DFT results

formula	space group	functional	ΔHf [eV/atom]
Ca₆Ge₈SbO₂₄	C2, no. 5	DFT-r2SCAN	-2.31